DFT results

| compound | symmetry | case | method | remark | result |
|---|---|---|---|---|---|
| alpha-aluminium oxide | - | (Si_{Al}–O_{i}) defect complex, charge +1, atom: O with 1 O at 1.42 Å, 1 Si at 1.65 Å and 1 Al at 2.19 Å, part of the defect | HSE06 ΔSCF on r2SCAN geometries | such values missed their lab check | O 1s XPS chemical shift relative to the defect-free host 2.15 eV |
| amorphous InGaZnO4 | - | O atom (neighbours Ga at 1.92 Å (which has 4 O), Ga at 2.12 Å (5 O), In at 2.16 Å (5 O), In at 2.22 Å (5 O); 3.6 Å from the defect) at interstitial H (charge -1; as H on metal; nearest metals Zn at 1.7 Å, In at 1.9 Å, Zn at 2.6 Å, Zn at 3.4 Å and Ga at 3.4 Å) | r2SCAN ΔSCF | not checked against measurements; a learned potential made the glass; usually not the lowest form at this charge; without the cell's charged background, about 0.2 eV higher per unit of positive charge | XPS chemical shift ΔEb of the O 1s level relative to its mean in the defect-free film 0.72 eV |
| dehydrated amorphous SiO2 surface exposing strained silicon atoms and bearing 1.4 free OH groups per square nanometer | - | O atom (bonded to C, and to Si of the surface) of intact adsorbed acetic acid, adsorbed at an areal density of 0.69/nm² | PBEsol ΔSCF on r2SCAN+rVV10 geometries | not checked against measurements; one small patch, and a learned potential made the glass; the surface is metastable, as it has a lower form; at best metastable, as a reacted form is lower | O 1s binding energy shift relative to O bonded to C in gas-phase AcOH 1.79 eV |
| amorphous Al2O3 on amorphous In3GaZn2O8 | - | O atom (bonded to 2 Zn at 1.94 to 2.11 Å and 2 In at 2.17 to 2.20 Å; 7.0 Å into the amorphous In3GaZn2O8 from the interface) in a stack | r2SCAN ΔSCF on HSE06 geometries | atoms' shifts narrowly missed their lab check; one small model of the interface | O 1s chemical shift from the average binding energy in the bulk-like region of the amorphous In3GaZn2O8 -0.15 eV |
| monoclinic HfO2 | P21/c | interstitial Li, charge +1, atom: O with 1 Li at 1.81 Å and 3 Hf at 2.11 to 2.16 Å, 1.8 Å from the defect | HSE06 ΔSCF on r2SCAN geometries | such values missed their lab check | O 1s XPS chemical shift vs. the equivalent site in the defect-free crystal 0.47 eV; O 1s XPS chemical shift vs. the mean of all oxygen sites in the defect-free crystal 0.21 eV |
| Al2O3 on Ge(001) | - | O atom (bonded to 2 Al at 1.69 to 1.72 Å with an angle of 130°; 0.9 Å into the amorphous Al2O3 from the interface) in a stack | HSE06 ΔSCF | atoms' shifts narrowly missed their lab check; one small model of the interface | O 1s chemical shift from the average binding energy in the bulk-like region of the amorphous Al2O3 -1.79 eV |
| Ir(111) with a quarter monolayer of O adsorbed at fcc hollows in a (2×2) pattern | - | O atom (bonded to C; one of 6 alike) of intact adsorbed dicobalt hexacarbonyl tert-butylacetylene, adsorbed at an areal density of 0.98/nm² | r2SCAN ΔSCF on r2SCAN+rVV10 geometries | not checked against measurements; at best metastable, as a reacted form is lower; a charge-transfer final state, so the main line may lie higher | core-level O 1s binding-energy shift (relative to O bonded to C in gaseous CCTBA, after adding the adsorbate-free surface's work function) -0.53 eV; final-state (screening) part of the O 1s shift (relative to O bonded to C in gaseous CCTBA, after adding the adsorbate-free surface's work function) -1.70 eV |
| adsorbate-free Si(100) with buckled Si-Si dimers in a p(2×2) arrangement | - | O atom (bonded to C; O-C 1.18 Å) of intact adsorbed Co(CO)3(NO), adsorbed at an areal density of 0.85/nm² | r2SCAN ΔSCF on r2SCAN+rVV10 geometries | not checked against measurements; less sure, as electrons probably drifted into a level that the hole pulls down | O 1s binding energy shift relative to O bonded to C in gas-phase Co(CO)3(NO) -3.35 eV; screening contribution to the O 1s binding energy shift with respect to O bound to C in gaseous Co(CO)3(NO) -2.61 eV |
| amorphous In-Ga-Zn oxide (In:Ga:Zn = 1:4:1) | - | O atom (neighbours Ga at 1.89 Å (which has 4 O), Ga at 1.91 Å (5 O), Ga at 2.03 Å (4 O); 2.38 Å from the defect) at interstitial H (charge -1; as H on metal; nearest metals Zn at 1.6 Å, Ga at 1.8 Å, Ga at 2.7 Å, Ga at 3.4 Å and Ga at 3.4 Å) | HSE06 ΔSCF on r2SCAN geometries | not checked against measurements; a learned potential made the glass; usually not the lowest form at this charge; without the cell's charged background, about 0.2 eV higher per unit of positive charge | XPS chemical shift ΔEb of the O 1s level relative to its mean in the defect-free film 0.29 eV |